Calculated properties

Crystal & Symmetry & Case & Theory & Result \\
\hline
Pb3Cd2S3Te2 & R3m & -1.5% uniaxial strain along [1-100] & mBEEF & theoretical lowest direct band-gap energy E_dir 1.255 eV \\
In5P2N2Sb & C2 & - & MACE-MPA-0 (machine-learned potential) & volume 22.9 A^3/atom \\
Cr2 O8 Pb1 Sr1 & I-4m2, #119 & - & DFT-PBEsol & volume 15.4 A^3/atom \\
Mn1 Pd2 & Pnma, #62 & - & DFT (r2SCAN) & magnetic moment 0.00 μ_B/atom \\
Ba4 O12 Ru2 Ta1 Zr1 & R-3m, #166 & +1% biaxial strain in the (0001) plane, other dimensions held & DFT-PBEsol & highest spin magnetic moment among all atomic sites 0.879 μ_B; ΔE vs. the undeformed cell 2.499 meV atom⁻¹; avg. in-plane stress (+ = tension) 2.777 GPa \\
C12H14N4O6Zn & P-1, #2 & at 0.5 GPa & HSE06+D3(BJ) & conduction-band effective mass 1.70 m_0 \\
H1 Ni1 S2 & Pmn21, #31 & - & r²SCAN+D3(BJ) & volume 14.2 A^3/atom \\
Be1 Hg2 Te4 Zn1 & P-4m2, #115 & - & hybrid DFT (HSE06) & volume 30.1 A^3/atom \\
Co1 Ga3 Ge2 Sc3 & P-62m, #189 & -1.5% uniaxial strain along [1-100] & DFT (r2SCAN) & volume 16.5 A^3/atom \\
HgZnSeTe & Pmn21 & -0.5% uniaxial strain along [100] & hybrid DFT (HSE06) & theoretical lowest direct band-gap energy E_dir 0.529 eV \\
InPS3Se & P1 & - & hybrid DFT (HSE06) & volume 26.2 A^3/atom \\
Fe1 In5 Pd4 & P4/mmm, #123 & - & SevenNet-l3i5 (machine-learned potential) & bulk modulus K 113 GPa \\
Pt1 S3 Se3 Sn2 & P3m1, #156 & +0.8% biaxial strain in the (0001) plane & rev-vdW-DF2 & volume 22.9 A^3/atom \\
Ba1 Ga5 Sc4 & P4/mmm, #123 & - & BEEF-vdW & formation energy from the elements -0.51 eV atom⁻¹ \\
Mg4SSe3 & Amm2 & +1.2% biaxial strain in the (001) plane & GLLB-SC & theoretical bandgap energy 5.00 eV \\
Sc4 Se1 & Cmce, #64 & - & SevenNet-0 (machine-learned potential) & volume 24.1 A^3/atom \\